DFT results

Q: What does HSE06 + spin-orbit coupling give for AlAs/Al0.25Ga0.75As0.875P0.125 on GaAs(001)?
A: The ΔE_c (second layer relative to the first layer) is 0.143 eV, the ΔE_v (first layer relative to the second layer) is -0.398 eV, the calculated bandgap of the first layer is 1.971 eV and the calculated bandgap of the second layer is 1.717 eV.